Within r²SCAN+rVV10, Nb4H3Se2S6 in P63/mmc, No. 194 is found to have a density ρ of 4.85 g/cm3, a ΔE vs. competing phases of 5 meV atom⁻¹, a cohesive energy of 4.86 eV/atom and a total DOS at the Fermi energy of 0.17 per eV per atom.